Calculated properties

Formula	Symmetry	Theory	Remark	Result	lab value
cubic Nb₆Co₁₆Si₇	Fm3̄m	DFT (PBE)	-	lattice constant a 11.19 Å	a = 11.235 Å (Mg6Cu16Si7 type)
rhombohedral Cd₃GeS₄	R3m	DFT (PBE)	doubtful: it includes the strain energy of another functional's geometry	energy of formation -0.43 eV per atom	-